DFT results

MACE-MPA-0+D3(BJ) (machine-learned potential) predicts that MoSeTe (R3m) has a wavenumber of the lowest-lying optical phonon at the Brillouin zone centre (negative if imaginary) of 126.3 1/cm.

GGA-PBEsol predicts that Cd$_{Al}$ (next to 4 Cu and 4 Ir) in IrCoCuAl$_3$ (No. 99) (1 in 12) has a density of states N(E) averaged over approximately E$_F$ ± 0.4 eV of 0.306 states/eV per atom, a near-E$_F$ spin polarization of 1.63 %, a M$_{tot}$ per cell of 1.327 μB and a maximum atom-resolved spin moment of 0.385 μB.

PET-OMat-S (machine-learned potential) gives Ga$_2$AlAs$_2$Sb (No. 156) (remark: without LO-TO splitting) a highest optical phonon frequency at Γ of 320 1/cm.

GGA-PBE gives a neutral Bi vacancy in Pt3Bi2S2 (I213) (28-atom cell, from the pure elements) a formation enthalpy of 1.27 eV.

GGA-PBE gives Ti$_2$V$_2$GeSi$_7$ (No. 5) a ΔE$_f$ of -0.47 eV/atom.

r²SCAN predicts that Al$_3$In (No. 166) (under -1.5% of biaxial strain in the (111) plane) (remark: doubtful) has a density of states N(E) averaged over approximately E$_F$ ± 0.4 eV of 0.402 states/eV per atom.

GGA-PBEsol gives a neutral Al vacancy (4-fold site) in Al2CS (Cm) (under -1.6% of biaxial strain in the (11-20) plane (on the ordered crystal's own axes), 32-atom cell) (remark: doubtful: the moment doesn't fit the electron count, so bands are partly filled on this k-mesh) a M$_{tot}$ per cell of 1.215 μB and a maximum atom-resolved spin moment of 0.534 μB.

optB86b-vdW gives MoPt2-type VNi$_2$ (remark: doubtful: it includes the strain energy of another functional's geometry) a ΔE$_f$ of -0.25 eV/atom.

r²SCAN predicts that Si$_{As}$ (site 3 of 3) in Ga$_6$As$_5$Sb (No. 146) (20% Si) (remark: doubtful) has a c of 20.12 Å.

r²SCAN predicts that monoclinic InGaAl₆P₆As₂ (Cm, #8) (remark: doubtful: it includes the strain energy of another functional's geometry) has a ΔE$_f$ of -0.64 eV/atom.

HSE predicts that P$_{Se}$ in Mg$_3$S$_2$Se (No. 164) (1 in 4) has a calculated largest spacing between adjacent energy levels near the Fermi level of 2.135 eV and a calculated energy of the lowest unoccupied state relative to the highest occupied state of 0.000 eV.

HSE gives MoVS$_4$ (No. 164) a maximum atom-resolved spin moment of 0.986 μB.

PBE+D3(BJ) gives In$_{Sn}$ in SnMoS$_4$ (No. 187) (1 in 4) a substitution energy E$_{sub}$ of 0.18 eV.

PBE+D3(BJ) predicts that an atomically thin sheet of ZrSnN$_2$Cl$_2$ (No. 12) (2 layers) has a calculated bandgap energy of 1.37 eV.

GGA-PBE gives NaLiCr$_2$O$_4$ (No. 2) a lattice parameter along the a axis of 2.932 Å, a b of 5.147 Å and a c of 5.407 Å.

HSE predicts that Cd$_{Al}$ in MgScAlO$_4$ (No. 160) (1 in 4) has a calculated largest spacing between adjacent energy levels near the Fermi level of 3.961 eV, a calculated energy of the lowest unoccupied state relative to the highest occupied state of 0.406 eV, a M$_{tot}$ per cell of 1 μB and a maximum atom-resolved spin moment of 0.347 μB.

GGA-PBE predicts that the (11-20) surface of ScIn2GaO6 (P-6m2) (3.4 Å film) has a mean nearest-neighbour distance of 1.970 Å, a slab thickness between the outermost nuclei of 2.106 Å and a shortest nearest-neighbor distance of 1.829 Å.

GGA-PBEsol predicts that the (100) surface of monoclinic InGaO3 (C2/m) (12.7 Å film) has a conduction band minimum below the vacuum level of 4.93 eV.

r²SCAN gives the (010) surface of In2AlGaP4 (Cm) (6.1 Å film) an ionization potential (IP) of 5.63 eV.

DFT-LDA predicts that WZrTe4 (Pmn21) (remark: doubtful: it includes the strain energy of another functional's geometry) has a ΔE$_f$ of -0.38 eV/atom.

PW91 predicts that Ta substituting for Ti in FeB-type TiSi (Pnma) (25% Ta) has a density of states N(E) averaged over approximately E$_F$ ± 0.4 eV of 0.456 states/eV per atom.

GGA-PBEsol gives BaSrHgAs2 (P3m1) a V/N of 30.0 A^3/atom.

PET-OMAD-S+D3(BJ) (machine-learned potential) gives ScAlN2 (P4/mmm) a ΔE$_f$ of -1.69 eV/atom.

HSE06@PBE predicts that K$_4$ZnP$_2$ (No. 166) has a calculated bandgap energy of 1.69 eV.

GGA-PBE gives the (10-10) surface of CdMnTe2 (P-3m1) (11.0 Å film) (remark: not the ground state) a density of states N(E) averaged over approximately E$_F$ ± 0.2 eV of 0.328 states/eV per atom, a near-E$_F$ spin polarization of 2.29 % and a maximum atom-resolved spin moment of 4.212 μB.

DFT-LDA gives an atomically thin sheet of ZrMoS$_4$ (No. 59) (1 layer) an energy of cleavage of 0.38 J/m^2.

DFT-LDA predicts that a neutral Te vacancy in In2Ga2Se3Te (P3m1) (under -3% of biaxial strain in the (0001) plane (on the ordered crystal's own axes), 32-atom cell) has a calculated largest spacing between adjacent energy levels near the Fermi level of 0.462 eV and a calculated energy of the lowest unoccupied state relative to the highest occupied state of 0.462 eV.

r2SCAN+rVV10 predicts that V$_{W}^{×}$ (site 1 of 2) in Nb$_3$W$_2$C$_2$N$_3$ (No. 156) (40-atom cell, from the pure elements) (remark: doubtful: it includes the strain energy of another functional's geometry) has a formation enthalpy of 5.72 eV.

GGA-PBE predicts that HfMoN2 (P-6m2) (remark: without LO-TO splitting) has a highest optical phonon frequency at Γ of 521 1/cm.

DFT-LDA gives an atomically thin sheet of SnO (No. 31) (1 layer) a conduction band minimum below the vacuum level of 3.14 eV. Measurements on SnO (P4/nmm) find an electron affinity of 3.8 eV (printed film about 4 nm thick, UPS).

GFN1-xTB (tight binding) predicts that Sb$_{S}$ (next to 3 W) in WNbS$_2$Se$_2$ (No. 156) (1 in 8) has a density of states N(E) averaged over approximately E$_F$ ± 0.4 eV of 0.584 states/eV per atom.

PET-OMat-S (machine-learned potential) gives In substituting for W (site 1 of 2) in MoWN2 (P3m1) (1 in 8) a substitution energy E$_{sub}$ of 3.83 eV.